Calculated properties

With r²SCAN+rVV10, we obtain for the tetragonal polymorph of Hf₀.₅Zr₀.₅O₂ (P42/nmc) with titanium replacing 6.25% of the host cations (on a (001) polar-phase template at -3% epitaxial strain, in its own energetically favored orientation, one Hf₁₅Zr₁₅Ti₂O₆₄ quasirandom configuration) an average effective coordination number of O of 3.1 and an average length of bonds to O of 2.098 Å.